At the DFT-r2SCAN level, Nb5Bi4 (No. 87) shows an elastic stiffness constant C11 of 109 GPa, an elastic stiffness constant C12 of 100 GPa, an elastic stiffness constant C13 of 49.4 GPa, an elastic stiffness constant C33 of 135 GPa, an elastic stiffness constant C44 of 64.8 GPa and an elastic stiffness constant C66 of 66.0 GPa. At the DFT-r2SCAN level, LaAuIn (No. 189) shows an elastic stiffness constant C11 of 117 GPa, an elastic stiffness constant C12 of 43.3 GPa, an elastic stiffness constant C13 of 65.7 GPa, an elastic stiffness constant C33 of 117 GPa and an elastic stiffness constant C44 of 41.8 GPa. According to DFT-r2SCAN, Zn2GaO2N (Cmc21) has an elastic stiffness constant C11 of 245 GPa, an elastic stiffness constant C12 of 126 GPa, an elastic stiffness constant C13 of 103 GPa, an elastic stiffness constant C22 of 252 GPa, an elastic stiffness constant C23 of 102 GPa and an elastic stiffness constant C33 of 281 GPa. At the DFT-r2SCAN level, PdTeO4 (No. 14) shows an elastic stiffness constant C46 of -44.7 GPa. According to DFT-r2SCAN, Mg3Ag4Ga2 (No. 12) has an elastic stiffness constant C11 of 107 GPa, an elastic stiffness constant C12 of 62.3 GPa, an elastic stiffness constant C13 of 37.2 GPa, an elastic stiffness constant C22 of 118 GPa, an elastic stiffness constant C23 of 46.2 GPa and an elastic stiffness constant C33 of 132 GPa. At the r²SCAN+rVV10 level, CsSb2S4 (P-1) shows an elastic stiffness constant C45 of -1.8 GPa, an elastic stiffness constant C46 of 4.4 GPa and an elastic stiffness constant C56 of -1.0 GPa. According to DFT-r2SCAN, Ba3SrMo4O16 (No. 1) has an elastic stiffness constant C45 of 4.0 GPa, an elastic stiffness constant C46 of -1.6 GPa and an elastic stiffness constant C56 of -2.6 GPa. At the DFT-r2SCAN level, Ag7Sn (Fm-3m) shows an elastic stiffness constant C11 of 116 GPa, an elastic stiffness constant C12 of 86.5 GPa and an elastic stiffness constant C44 of 41.7 GPa.